When a neutral missing Zn atom (VZn) in tetragonal AlFe<sub>2</sub>Zn (P4/mmm) (32 atoms/cell) is calculated with PBEsol, the electronic density of states near the Fermi level (within about 0.4 eV) is 0.724 states/eV per atom, the spin polarization near the Fermi level is -52.40 % and the maximum spin magnetic moment on a single atom is 2.165 μB.
When neutral P on the As site (PAs) in rhombohedral As<sub>3</sub>La<sub>8</sub>PSe<sub>4</sub> (R-3m) (32 atoms/cell) is calculated with r²SCAN, the electronic density of states near the Fermi level (within about 0.4 eV) is 0.422 states/eV per atom.
When a neutral missing Si atom (VSi) in hexagonal PtSiTi (P6<sub>3</sub>mc) (36 atoms/cell) is calculated with r²SCAN+SOC, the electronic density of states near the Fermi level (within about 0.4 eV) is 0.431 states/eV per atom.
When CoRh2S4 (Fd-3m) is calculated with PBEsol, the electronic density of states near the Fermi level (within about 0.4 eV) is 0.568 states/eV per atom.
We ran optPBE-vdW on tetragonal Al<sub>2</sub>ScSi (P4/mmm) and found that its electronic density of states near the Fermi level (within about 0.4 eV) is 0.405 states/eV per atom.
We ran BEEF-vdW on Pb on the Sc site (PbSc) in AlB2-type scandium diboride (1 of 8 replaced) and found that its electronic density of states near the Fermi level (within about 0.4 eV) is 0.316 states/eV per atom.
When Fe on the W site (FeW) in β-tungsten diphosphide (1 of 12 replaced) is calculated with HSEsol, the electronic density of states near the Fermi level (within about 0.4 eV) is 0.133 states/eV per atom, the spin polarization near the Fermi level is 3.75 %, the total spin magnetic moment of the cell is 2.068 μB and the maximum spin magnetic moment on a single atom is 2.616 μB.
When Pb on the Ga site (PbGa) in hexagonal Al<sub>3</sub>Ga<sub>2</sub>SnSr<sub>5</sub> (P-6m2) (1 of 6 replaced) is calculated with TASK, the electronic density of states near the Fermi level (within about 0.4 eV) is 0.253 states/eV per atom.
When C on the B site (CB) (9-fold site) in monoclinic B<sub>4</sub>Ba<sub>2</sub>Pd<sub>5</sub> (C2/m) (1 of 12 replaced) is calculated with HISS, the electronic density of states near the Fermi level (within about 0.4 eV) is 0.174 states/eV per atom.
When a neutral Bi-on-Rh antisite in Ti4RhBi2 (C2/c) (28-atom cell) is calculated with PBEsol, the electronic density of states near the Fermi level (within about 0.4 eV) is 1.117 states/eV per atom.
When Cd on the In site (CdIn) in monoclinic In<sub>2</sub>Ti<sub>5</sub> (C2/m) (1 of 8 replaced) is calculated with PBEsol, the electronic density of states near the Fermi level (within about 0.4 eV) is 1.161 states/eV per atom.
We ran HISS on monoclinic CoFePd<sub>4</sub>Pt<sub>3</sub> (Cm) and found that its electronic density of states near the Fermi level (within about 0.4 eV) is 0.358 states/eV per atom, its spin polarization near the Fermi level is -42.03 % and its maximum spin magnetic moment on a single atom is 3.827 μB.
We ran HSE06 on tetragonal MoPtTi<sub>2</sub> (P4/mmm) and found that its electronic density of states near the Fermi level (within about 0.4 eV) is 0.489 states/eV per atom.
When tetragonal Al<sub>5</sub>Ru<sub>3</sub> (P4/mmm) is calculated with PBEsol, the electronic density of states near the Fermi level (within about 0.4 eV) is 0.252 states/eV per atom.
When W on the Zr site (WZr) in tetragonal As<sub>2</sub>NbSi<sub>2</sub>Zr (P4mm) (1 of 4 replaced) is calculated with r²SCAN-L, the electronic density of states near the Fermi level (within about 0.4 eV) is 0.274 states/eV per atom.
When trigonal manganese ditelluride (MnTe<sub>2</sub>) (P-3m1) is calculated with HSE06, the electronic density of states near the Fermi level (within about 0.4 eV) is 0.327 states/eV per atom, the spin polarization near the Fermi level is 66.50 % and the maximum spin magnetic moment on a single atom is 4.074 μB. Experimentally, MnTe2 (pyrite, Pa-3) has an ordered moment of 5 μB (for Mn).